When a Ga atom (bonded to 4 O; 2.97 Å from the defect) at interstitial H (charge -1; as H on metal; nearest metals Zn at 1.7 Å, Zn at 1.8 Å, Ga at 3.0 Å, Ga at 3.0 Å and Zn at 3.2 Å) in InGaZnO4 in the amorphous phase is calculated with r²SCAN (remark: not checked against measurements; a learned potential made the glass; usually not the lowest form at this charge; without the cell's charged background, about 0.2 eV higher per unit of positive charge; with the core hole its sign may differ), the initial-state Ga 1s core-level binding energy shift relative to the Ga average in the defect-free film is 0.15 eV and the initial-state gallium 1s core-electron binding energy minus that of the same atom without the defect is 0.01 eV.